DFT results

We ran DFT (LDA) on MoFe2ScN (P4/mmm) (remark: not the ground state) and found that its calculated band gap is 0.00 eV. We ran WC on ScMo5 (C2/m) (+1.5% biaxial strain in the (001) plane) and found that its volume is 16.3 Å³ per atom.